With optB86b-vdW on r²SCAN geometries, we obtain for diffusion of interstitial Si in zirconium nitride (space group No. 225) (remark: not checked against measurements) a ΔE (true interstitial − most stable form, on a host atom's site) of 1.58 eV.

With RPBE on r²SCAN geometries, we obtain for diffusion of interstitial W in dimolybdenum carbide (space group No. 60) (setting with a shortest and b longest) (remark: not checked against measurements) a ΔE (true interstitial − most stable form, on a host atom's site) of 0.30 eV.